First-principles data

Task: estimate the r2SCAN result for FeGa2Sn (space group Pnma).
Answer: formation energy 0.1 eV/atom